Calculated properties

| compound | symmetry | case | theory | result | experiment |
|---|---|---|---|---|---|
| zincblende boron phosphide | - | - | GW (G0W0 from HSE06) | theoretical band-gap energy 2.26 eV | band gap = 2.0 eV (298 K) |
| Ga₅In₃P₇As | No. 8 | neutral phosphorus vacancy (site 4 of 7), 32-atom supercell, elemental reference states | DFT (r2SCAN) | formation energy E_f 3.25 eV | - |